Calculated properties

## Ba2Ag3InSb4 (#115)
r2SCAN+rVV10 results
colour CIELAB (L*): 72
colour CIELAB (a*): -1
colour CIELAB (b*): -5
colour CIELAB (C*): 5

## Mg4CuAg3 (#123)
DFT-r2SCAN results
colour CIELAB (L*): 91
colour CIELAB (a*): -5
colour CIELAB (b*): -3
colour CIELAB (C*): 6

## Ag4InP10 (R3m)
DFT-r2SCAN results
colour CIELAB (L*): 65
colour CIELAB (a*): -1
colour CIELAB (b*): -2
colour CIELAB (C*): 2

## GaGeSb (#166)
r2SCAN+rVV10 results
colour CIELAB (L*): 73
colour CIELAB (a*): -1
colour CIELAB (b*): -4
colour CIELAB (C*): 4

## Pd3AuGa2 (Ibam)
DFT-r2SCAN results
colour CIELAB (L*): 80
colour CIELAB (a*): 3
colour CIELAB (b*): 6
colour CIELAB (C*): 7

## CaSc4Se5 (#12)
DFT-r2SCAN results
colour CIELAB (L*): 57
colour CIELAB (a*): 26
colour CIELAB (b*): 36
colour CIELAB (C*): 45

## Mg2Hf4CN (#164)
DFT-r2SCAN results
colour CIELAB (L*): 75
colour CIELAB (a*): 5
colour CIELAB (b*): 7
colour CIELAB (C*): 8

## Y8Sn3Te4Se (#166)
r2SCAN+rVV10 results
colour CIELAB (L*): 67
colour CIELAB (a*): -3
colour CIELAB (b*): 3
colour CIELAB (C*): 4